Computed values

| crystal | symmetry | method | result |
|---|---|---|---|
| VCr2Ge | P4_2/mmc | DFT-r2SCAN | N(E_F) 0.49 per eV per atom |
| CsThSe2Cl | P2_1/m | r²SCAN+rVV10 shifted to the HSE06 gap | refractive index extrapolated to infinite wavelength 2.09; ion-clamped dielectric constant 4.39; RI at 589 nm 2.21; double refraction at long wavelengths 0.230; birefringence at 589 nm 0.300; Abbe number 13 |
| CmHP4O12 | P-1 | DFT-r2SCAN | total magnetic moment 7 μB per formula unit; magnetisation μ_0M 0.35 T |
| Fe2CrGa | F-43m | DFT-r2SCAN | mean Bader atomic volume of iron 12.6 Å^3; mean Bader atomic volume of chromium 11.4 Å^3; mean Bader atomic volume of gallium 14.1 Å^3 |
| Ni6AlGe | P4/mmm | DFT-r2SCAN | net spin moment 0.2 Bohr magnetons per atom |
| HoNiGe | Pnma | DFT-r2SCAN | heat of formation -0.9 eV/atom |
| Zr2PtSi2 | C2/m | DFT-r2SCAN | average volume per atom 17 A^3/atom |
| AmMoO5 | P2_1/c | DFT-r2SCAN | hull distance 43 meV per atom; cohesive energy (E_coh) 5.62 eV/atom; calculated density 7.00 g/cc; formation energy with SOC -2.511 eV/atom |
| Al2CrS4 | Fd-3m | DFT-r2SCAN | N(E_F) 0.44 per eV per atom |
| Ca2Pd6Ge | P-3m1 | DFT-r2SCAN | volume-normalised absorption cross-section of a small spherical particle in water over 400–700 nm 19 μm²/μm³; volume-normalised absorption cross-section of a small spherical particle in water over 700–1350 nm 6.6 μm²/μm³ |
| La2Ni5Si4 | Fmmm | DFT-r2SCAN | CIE L* 72; a* value -1; b* (CIELAB color) 2; C* 3 |
| La3Ni2Ge7 | Cmmm | DFT-r2SCAN | N(E_F) 0.34 per eV per atom |
| BaMgAuAl2 | Imm2 | DFT-r2SCAN | mean Bader atomic volume of barium 27.0 Å^3; mean Bader atomic volume of magnesium 7.9 Å^3; mean Bader atomic volume of gold 38.4 Å^3; mean Bader atomic volume of aluminum 24.2 Å^3 |
| EuSn2I6 | R-3m | r²SCAN+rVV10 | magnitude of the spin contribution to the europium magnetic moment in the presence of SOC 6.89 μB; total spin moment M_spin with spin–orbit coupling (SOC) 6.97 μB per formula unit |
| Cr2O2ClF | Pmm2 | DFT-HSE06 | theoretical direct gap E_g^dir 3.72 eV |
| KLiTiI6 | P312 | r²SCAN+rVV10 | I NQR frequency ν_NQR (highest line) 155 MHz |